{"compound": "a-SiO2 with an OH site density of 4.1 sites/nm²", "system": "reaction [C4H10O2Si]H* + Hf(NMe2)4 → [C4H10O2Si]Hf(NMe2)3* + HNMe2 (Hf(NMe2)4 = tetrakis(dimethylamido)hafnium) at a full inhibitor layer of butyltrihydroxysilane (bound by Si(nBu)(OH)3 + H* → SiC4H11O2* + H2O; 2.8 per nm²), in-plane cell area 1.45 nm²", "method": "HSE06-D3(BJ)//r2SCAN+rVV10", "remark": "not checked against measurements; one patch of a glass that a learned potential made; the slab has a lower form", "ΔE, separated reactants → adsorbed products [eV]": -1.90, "overall energy change of reaction from isolated reactants to isolated products [eV]": -1.33}
{"compound": "surface reaction SiClCH2CHCH2_ads → CH2CHCH2_ads + SiCl_ads at the Ni/Si-terminated (111) surface of NiSi", "method": "RPBE//rev-vdW-DF2", "remark": "not checked against measurements; the surface itself rearranges", "ΔE_rxn (species adsorbed separately) [eV]": -0.72}
{"compound": "bond scission of adsorbed SiH2F that gives SiHF* and H* on tungsten (110)", "method": "rev-vdW-DF2", "remark": "not checked against measurements", "ΔE_rxn (species adsorbed separately) [eV]": -0.37}
{"compound": "surface reaction SiF3I* → SiF2I* + F* on the Si-terminated IrSi(011) surface (axes b < a < c)", "method": "optB88-vdW//rev-vdW-DF2", "remark": "not checked against measurements", "ΔE_rxn (species adsorbed separately) [eV]": -1.50}
{"compound": "Sc(C2H5)Br2(ads) → ScBr2(ads) + C2H5(ads) on mixed-terminated (Al/Sc) Al3Sc(111)", "method": "RPBE//rev-vdW-DF2", "remark": "this method puts whole depositions too far uphill", "ΔE_rxn (species adsorbed separately) [eV]": 0.11}
{"compound": "Cl-terminated Si(100)-(2×1), one Cl per dimer atom", "system": "etch step (*Ge)SiCl3 → *GeCl + SiCl2(g) (SiCl2 leaving; once the site has reacted with 2 Cl2; Ge in place of three of the site's Si neighbours), 1.18 nm² slab cell", "method": "rev-vdW-DF2//r2SCAN+rVV10", "remark": "r2SCAN+rVV10 missed its lab check on desorption; includes the strain of a crowded layer", "reaction energy to the separated products [eV]": 1.02}
{"compound": "Al2SiO5 in non-crystalline form", "system": "reaction Si-O + HF → Si-F + H-O of one molecule with one Si-O bond, one typical bond, r(Si–O) = 1.7 Å, CN(attacked Si) = 4 O, CN(leaving O) = 2 Si + 1 Al, θ at O = 92°, 139° relative to the bond", "method": "r2SCAN on r2SCAN+rVV10 geometries", "remark": "the same calculation in r2SCAN+rVV10 missed its lab check on reaction energies; a learned potential made the glass; other bonds change too; the search is unsure in glasses with a metal; includes a lasting rearrangement of the glass", "ΔrE relative to the infinitely separated molecule and glass, negative if exoergic [eV]": 0.01}
{"compound": "surface reaction CH3CHCH2(ads) → CH3CHCH(ads) + H(ads) on the Mo/N-terminated (001) plane of β-Mo2N", "method": "RPBE//rev-vdW-DF2", "remark": "not checked against measurements", "ΔE_rxn (species adsorbed separately) [eV]": -0.03}